Calculated properties

| Compound | Space group | Method | Result |
|---|---|---|---|
| Mo3Cr5 | Cmmm, #65 | r2SCAN meta-GGA | cell volume per atom 13.6 Å³/atom |
| Rh2CoGa | P4/mmm, #123 | r2SCAN meta-GGA | electronic DOS at the Fermi energy 0.53 per eV per atom |